Simulation summary

trigonal AlB3N6Sc2 in P31m, trigonal by HSEsol (remark: doubtful: it includes the strain energy of another functional's geometry) → E_mix (ref. AlBN2 and ScBN2, both P3m1) 15.64 meV/atom